Computed values

DFT (r2SCAN) gives CaSnGe (P3m1) a ΔHf of -0.5 eV per atom.
DFT (r2SCAN) predicts that Pd6Ni2Fe (Fmmm, No. 69) has a ΔHf of -0.1 eV per atom.